formula	symmetry	system	method	result
MnPdGe	#189	(20-21) slab	r2SCAN meta-GGA	surface energy 1.14 J m-2
Cd2SCl2	#164	-	r2SCAN+rVV10	density 4.78 g/cm^3; E_hull (compound itself excluded from the hull) 18 meV/atom; cohesive energy 2.83 eV atom⁻¹